## the gas-phase reaction SiH3(hfac) → SiH3 + hfac, hfac: hexafluoroacetylacetonato
PBE0-D3(BJ) results
shortest Si-O bond length to the leaving ligand in the reactant: 1.696 Å
max. Si-O bond length, leaving ligand in reactant: 2.670 Å
total Mayer-Wiberg bond order to the leaving ligand: 0.72
inverse compliance constant of the breaking bond: 324 N/m
QTAIM charge of the leaving ligand in the reactant: -0.87 e
electronic bond dissociation energy without fragment relaxation: 444 kJ/mol